DFT results

Task: estimate the PBEsol result for MgZnPbMnO6 in R3.
Answer: compression modulus 170 GPa

Task: estimate the r²SCAN+rVV10 result for monoclinic ordered W0.25Mo0.75P1.5Sb0.5 in Cm.
Answer: density of states within about 0.4 eV of the Fermi energy 0.193 states/eV per atom

Task: estimate the HSE06+D3(BJ) result for a Ge substitutional on Sb (Ge_Sb) (site 3 of 3) in trigonal Sb2Se in P-3m1 (1-in-24 replacement).
Answer: calculated gap between the highest occupied and lowest unoccupied levels 0.000 eV

Q: What does mBEEF give for a Ta substitutional on Ti (Ta_Ti) in trigonal C2In2TiV3 in P3m1 (1-in-4 replacement)?
A: The density of states within about 0.4 eV of the Fermi energy is 0.607 states/eV per atom.

Task: estimate the PBEsol result for a Si substitutional on Ge (Si_Ge) in monoclinic GeK2MgS4 in C2 (1-in-4 replacement).
Answer: a-axis lattice constant 9.678 Å, b-axis lattice constant 8.312 Å, lattice constant c 7.005 Å, doped-site bond distance d_avg, averaged over the 4 nearest neighbours 2.142 Å and relative change in mean atomic volume -0.599 %

Task: estimate the PBEsol result for an As substitutional on Si (As_Si) (site 3 of 3) in orthorhombic Si3Ti13 in Pmm2 (1-in-6 replacement) (remark: doubtful: the cell may not be fully relaxed).
Answer: density of states within about 0.4 eV of the Fermi energy 1.121 states/eV per atom

Q: What does HSE06+D3(BJ) give for a neutral interstitial Cu atom (Cu_i) in trigonal ordered PtS1.5Se0.5 in P3m1 (36 atoms/cell)?
A: The calculated largest gap near EF is 0.385 eV and the calculated gap between the highest occupied and lowest unoccupied levels is 0.000 eV.

Q: What does HSE06 give for a Rh substitutional on Nb (Rh_Nb) (8-fold site) in hexagonal Nb5Si3 (1-in-20 replacement)?
A: The density of states within about 0.4 eV of the Fermi energy is 0.527 states/eV per atom.